{"compound": "Y3InN2", "space_group": "P63/mmc", "system": "(10-12) surface", "method": "DFT (r2SCAN)", "surface energy [J/m²]": 1.24}
{"compound": "Al2 In1 N3", "space_group": "Cmc21", "system": "(310) surface plane", "method": "r2SCAN+rVV10", "surface energy [J/m²]": 2.26}